First-principles data

compound, symmetry, case, method, result
C1 Cr2 N1 Nb2 (110) surface, P4mm, 4.3 Å film, PET-OMat-S (machine-learned potential), surface energy γ 1.72 J m-2
orthorhombic NiGe (100) surface, Pnma, 5.3 Å film, DFT (PBE), work function 4.47 eV